Formula; Space group; Functional; Mixing enthalpy with respect to F4̄3m TiAuAl and F4̄3m TiAuTl [meV atom⁻¹]
Ti₂Au₂AlTl; P4̄m2; MS0; -6.505